Calculated properties

Compound	Symmetry	Case	Method	Electron affinity [eV]
Ba3Sn2 intermetallic	P43212	(105) surface, BaSn termination above Ba2Sn, from the bulk band edges	HSE06	2.31